With rev-vdW-DF2, we obtain for the reaction of adsorbed cyclo[C(CC)CCC(CH)CHCH] with adsorbed O to adsorbed cyclo[C(C)CCC(CC)CHCH] and OH on Ru(10-15) a d(C–H) at the transition state for the bond being cleaved of 1.43 Å, a r(H···O) of the newly forming bond in the transition structure of 1.22 Å, an absolute value of the transition-state imaginary frequency, frozen slab of 1551 cm^-1, a total net Bader charge of the adsorbed species in the TS geometry of -2.33 e and a zero-point energy correction to the forward activation energy of -0.15 eV.